Pb2HgF6 (I4/mmm); SevenNet-0 (machine-learned potential); average volume per atom 16.8 Å³/atom